| formula | space group | functional | result |
|---|---|---|---|
| HfCoIn5 intermetallic | P4/mmm, tetragonal | DFT-r2SCAN | In 5p orbital occupancy per atom 2.1; indium 5p band centre (filled states only, Fermi level at zero) -3.97 eV |
| beryllium manganese bromide (Be2MnBr6) | Ibam, orthorhombic | r2SCAN+U+rVV10 | electron effective mass along b 15 m_0; electron effective mass m_e* along the c direction 18 m_0; electron effective mass along the a axis 23 m_0 |
| cesium holmium plutonium sulfide (Cs3Ho3PuS8) | R-3m, rhombohedral | r2SCAN+rVV10 | nearest-neighbour Pu–S distance 2.71 Å; nearest-neighbour Ho–S distance 2.73 Å; nearest-neighbour Cs–S distance 3.48 Å |
| TlAlP2S7 | C2 | r2SCAN shifted to the HSE06 gap | principal refractive index at 589 nm (axis nearly normal to the ab plane) 2.35; refractive index n_b at 589 nm 2.42; refractive index at 589 nm in a direction 5° from the a axis 2.51 |
| RhIrPd intermetallic | P-3m1, trigonal | DFT-r2SCAN | ρλ product along the least favorable axis 8.66 ×10⁻¹⁶ Ω m² |
| Sr2AgZn intermetallic | Amm2, orthorhombic | DFT-r2SCAN | wavelength of the reflectance dip 470 nm; dip reflectance 53 % |
| cesium magnesium plutonium chloride (Cs3Mg2PuCl9) | P-3m1, trigonal | r2SCAN+rVV10 | effective mass of electrons 0.43 m_0 |
| Y6PdP2Se3 | C2/m, monoclinic | DFT-r2SCAN | theoretical E_gap 0.0 eV |
| ScAuGe | P-62m | DFT-r2SCAN | reflectivity (450 nm) 52 %; reflectivity (550 nm) 50 %; reflectivity (633 nm) 49 %; reflectivity (650 nm) 49 % |
| sodium magnesium chromium chloride (NaMgCrCl6) | P-31c, trigonal | DFT-HSE06 | max. abs. magnetic moment per Cr atom (within atomic spheres) 2.77 Bohr magnetons |
| AgBiGeTe3 | Imm2, orthorhombic | r2SCAN+rVV10 | PDOS(E_F) of tellurium 5p orbitals per eV per atom of Te 0.025 |
| Fe5Ni2 | I4/mmm | DFT-r2SCAN | density of states at the Fermi level 0.83 per eV per atom |
| magnesium zinc telluride (MgZn2Te3) | Cc, monoclinic | r2SCAN+rVV10 | electron effective mass m_n* (density of states) 0.15 m_0; effective density of states in the conduction band at 300 K 1.5e+18 per cm³; energy distance from the lowest conduction band to the next 0.36 eV; effective mass (holes) 0.62 m_0; density of states effective mass of holes 1.4 m_0; effective density of states at the valence band edge at 300 K 4.3e+19 per cm³ |
| NiRhSn4 intermetallic | I4/mcm, tetragonal | DFT-r2SCAN | mean imaginary dielectric constant ε₂ due to interband transitions at wavelengths of 800 to 2500 nm 38 |
| tungsten ditelluride (WTe2) | P-6m2, hexagonal | r2SCAN+rVV10 | in-plane (ab) hole effective mass 0.73 m_0; m*_h,∥c 15 m_0 |
| YCrO4 | I41/a | r2SCAN+U | in-plane (ab) hole effective mass 4.2 m_0; m*_h,∥c 42 m_0 |
| silver indium hafnium sulfide (AgInHfS4) | Imma, orthorhombic | DFT-r2SCAN | electron effective mass along b 0.34 m_0; electron effective mass m_e* along the c direction 0.42 m_0; electron effective mass along the a axis 0.50 m_0 |
| cesium barium strontium chloride (Cs3BaSr2Cl9) | P-3m1, trigonal | r2SCAN+rVV10 | energy above hull (E_hull) 68 meV atom⁻¹; E_coh 4.01 eV per atom; crystallographic density D_x 3.02 g/cm³ |
| potassium praseodymium palladium oxide (KPrPdO3) | C2/m, monoclinic | DFT-r2SCAN | b-axis hole mass m_h,b 1.2 m_0; m*_h,∥c 15 m_0 |
| ScAl2 intermetallic | Cmmm, orthorhombic | DFT-r2SCAN | PDOS(E_F) of scandium 3d orbitals per eV per atom of Sc 0.74; PDOS(E_F) of aluminum 3p orbitals per eV per atom of Al 0.24 |
| La5Ru3Zn2 intermetallic | I213, cubic | DFT-r2SCAN | free-carrier plasma frequency 1.36 eV; square root of the mean-square Fermi velocity 2.00 ×10⁵ m/s; resistivity–mean free path product (ρλ) 58.0 ×10⁻¹⁶ Ω m² |
| Ni2Cu8Zn intermetallic | C2/m, monoclinic | DFT-r2SCAN | density of states at the Fermi level 0.39 per eV per atom |
| C22H42N4NiO6 | P-1, triclinic | DFT-HSE06 | theoretical E_gap 4.7 eV |
| Hf2CrPd intermetallic | P4/mmm, tetragonal | DFT-r2SCAN | optical absorption per unit volume of a small spherical particle in water between 400 and 700 nm 15 μm²/μm³; optical absorption per unit volume of a small spherical particle in water between 700 and 1350 nm 5.5 μm²/μm³ |